At the r2SCAN level, NH$_4$AlBP$_2$O$_8$(OH) (#14) shows a r2SCAN gap without the coupling of 6.10 eV.